Within PBEsol on r²SCAN+rVV10 geometries, a shorted metal-ferroelectric-metal structure of Pca2_1 ZrO<sub>2</sub>(111) with Ru(0001) as top and bottom electrodes (6 cation planes thick, hcp Ru strained to fit the film, abrupt single-domain model, polarization counted from cubic fluorite, with 1/2 O removed and 1/2 F added for each outermost cation at its top interface, polarized toward the top interface) (remark: not checked against measurements; includes any change in the interface's reconstruction) is found to have an energy change from the stoichiometric interface (relative to O2 and F2 at 0 K, uncorrected) of -0.16 eV per O replaced.